According to rev-vdW-DF2, the reaction cyclo[C(C(CH2)(CH3))CH(O)CHC(CH2)CHCH]* → cyclo[C(C(CH2)2)CH(O)CHC(CH2)CHCH]* + H* on Ru(0001) (remark: not checked against measurements) has a reaction energy (each species adsorbed separately) of -0.66 eV. According to B2GP-PLYP-D3(BJ)//ωB97X-D3(BJ), the reaction SnCl3(NSi2H6)(g) + e⁻ → SnCl2(NSi2H6)(g) + Cl⁻(g) (remark: not checked against measurements) has a thermochemical threshold energy at 0 K of 0.08 eV. According to r2SCAN+rVV10, one Ta atom on a free-standing octahedral (1T) HfS2 monolayer missing one S atom from its upper face (adsorbed from below) (remark: the spin state depends on the k-mesh) has a Hirshfeld moment of Ta of 0.12 μB and a net spin moment of 1 μB. At the transition-state theory on r2SCAN+rVV10 level, the reaction Si-N + H2O → Si-OH + H-N of one molecule with one Si-N bond in amorphous SiOCN (hydrogen content 11 at.%, cell composition Si40O40N18C10H14) (a single 1.76 Å bond taken as typical, Si under attack has 2 Si–O and 2 Si–N bonds, leaving N bridges 3 Si with angles of 119° and 124° to the attacked bond) (remark: not checked against measurements; the glass is a bond-switching model; may be several orders of magnitude too high; includes a lasting rearrangement of the glass; no tunnelling or back reaction) shows a log10 of the rate per bond in s⁻¹ (in equilibrium with the gas at 1 bar, 25 °C) of -21.7. According to GGA-PBEsol, the band of the scissor of CH2 bonded to two C (one mode per cell) at the reacting site after the step O-H* + Ru(EtCp)(dmpd) → O-Ru(EtCp)* + Hdmpd (dmpd = 2,4-dimethylpentadienyl) on α-cristobalite SiO2(101) with 4.9 single silanols per nm² (1.6 nm² cell) (remark: not checked against measurements; the product may have lower forms) has an infrared intensity (per cell, field normal to the surface) of 2.0 km/mol. At the HSE06 (partly with r2SCAN force constants) + T-matrix and Boltzmann transport level, Er on In's site in ZnInGaO4 (space group R3m) (ordered model, neutral, 1e20 defects/cm³, averaged over directions) (remark: the same calculation in r2SCAN missed its lab check; the real, disordered material conducts heat much less well) shows a lattice thermal conductivity at 300 K (free paths limited by boundaries to 20 nm) of 5.54 W/(m K), a lattice thermal conductivity at 300 K (free paths limited by boundaries to 100 nm) of 9.63 W/(m K) and a lattice thermal conductivity at 300 K (free paths limited by boundaries to 1000 nm) of 15.9 W/(m K). According to r2SCAN+rVV10, Y-substituted wurtzite GaN (8.33% cation-site substitution) ((0001) growth plane, -2% biaxial strain, disorder represented by a single quasi-random Ga44Y4N48 supercell) (remark: not checked against measurements) has a static permittivity perpendicular to c (at fixed strain) of 9.68 and a static permittivity along c (at fixed strain) of 11.12. According to r²SCAN, a nearest-neighbor N_i–O_i pair in silicon (charge -1, Cs symmetry, atom: the defect's O, with 2 Si as neighbours) has a single-atom (Einstein) wavenumber (stiffest axis, with all other atoms held) of 915 cm-1, a single-atom (Einstein) wavenumber (middle axis, with all other atoms held) of 357 cm-1 and a single-atom (Einstein) wavenumber (softest axis, with all other atoms held) of 211 cm-1.